Simulation summary

Task: estimate the PBEsol on r2SCAN geometries result for the model's 2 Ti atoms bonded to three Al, one C and one O in the electrode in a stack of monoclinic HfO2(001) slab confined between the (001) faces of two Ti3AlC electrodes (remark: atoms' shifts narrowly missed their lab check; one small model of the interface; the stack's own moments are left out).
Answer: initial-state ⟨ΔEB⟩ of Ti 2p referenced to the mean line inside the electrode 0.55 eV, minimum initial-state Ti 2p binding energy minus the mean value inside the electrode 0.52 eV and highest titanium 2p core-level binding-energy shift (initial state) from the average over the interior of the electrode 0.57 eV

Task: estimate the PBEsol on r2SCAN geometries result for the model's 9 Ti atoms bonded to five N in the electrode in a stack of TiN(001)/amorphous SiO2/TiN(001) with an excess of 1.7 O atoms nm⁻² (remark: atoms' shifts narrowly missed their lab check; one small model of the interface).
Answer: initial-state ⟨ΔEB⟩ of Ti 2p referenced to the mean line inside the electrode 0.09 eV, minimum initial-state Ti 2p binding energy minus the mean value inside the electrode -0.20 eV and highest titanium 2p core-level binding-energy shift (initial state) from the average over the interior of the electrode 0.20 eV

Q: What does PBEsol on r2SCAN geometries give for the model's 2 Ti atoms bonded to three O and two N in the electrode in a stack of monoclinic HfO2(010) between TiN(001) electrodes with 7.5 more O per nm² (remark: atoms' shifts narrowly missed their lab check; one small model of the interface)?
A: The initial-state ⟨ΔEB⟩ of Ti 2p referenced to the mean line inside the electrode is 0.77 eV, the minimum initial-state Ti 2p binding energy minus the mean value inside the electrode is 0.77 eV and the highest titanium 2p core-level binding-energy shift (initial state) from the average over the interior of the electrode is 0.77 eV.

Task: estimate the PBEsol on r2SCAN geometries result for the model's 40 Ti atoms bonded to six N in the electrode in a stack of orthorhombic-phase Hf0.5Zr0.5O2 with TiN(111) top and bottom electrodes and 5.6 O atoms added per nm² (remark: atoms' shifts narrowly missed their lab check; one small model of the interface; the oxide has a head-to-head domain wall).
Answer: initial-state ⟨ΔEB⟩ of Ti 2p referenced to the mean line inside the electrode 0.00 eV, minimum initial-state Ti 2p binding energy minus the mean value inside the electrode -0.05 eV and highest titanium 2p core-level binding-energy shift (initial state) from the average over the interior of the electrode 0.08 eV